{"compound": "Hf5TeS3", "space_group": "Cm", "method": "PET-MAD-S 1.6 (machine-learned potential)", "remark": "without LO-TO splitting", "highest-frequency Γ mode without LO–TO splitting [cm-1]": 299}
{"compound": "Sr-Ag-Mg compound Sr2AgMg", "space_group": "P21/m", "method": "PET-OMat-S (machine-learned potential)", "remark": "without LO-TO splitting", "highest-frequency Γ mode without LO–TO splitting [cm-1]": 177}
{"compound": "ZrSnSe2Te2", "space_group": "P2/m", "method": "rVV10", "remark": "without LO-TO splitting", "highest-frequency Γ mode without LO–TO splitting [cm-1]": 210}
{"compound": "Pd5AuSn3", "space_group": "P63/mcm", "method": "HSE06", "remark": "without LO-TO splitting", "highest-frequency Γ mode without LO–TO splitting [cm-1]": 214}
{"compound": "gold nickel vanadium sulfide (AuNi2VS4)", "space_group": "P-42m", "method": "PET-OMat-S (machine-learned potential)", "remark": "without LO-TO splitting", "highest-frequency Γ mode without LO–TO splitting [cm-1]": 442}
{"compound": "Sr2AgSb", "space_group": "Fm-3m", "method": "PET-OMat-S (machine-learned potential)", "remark": "without LO-TO splitting", "highest-frequency Γ mode without LO–TO splitting [cm-1]": 110}
{"compound": "Y2Ru3Cu", "space_group": "R-3m", "method": "PET-MAD-S 1.6 (machine-learned potential)", "remark": "without LO-TO splitting", "highest-frequency Γ mode without LO–TO splitting [cm-1]": 247}
{"compound": "Pt-Au-Ag compound PtAu4Ag4", "space_group": "I4/mmm", "method": "PET-MAD-S 1.6 (machine-learned potential)", "remark": "without LO-TO splitting", "highest-frequency Γ mode without LO–TO splitting [cm-1]": 148}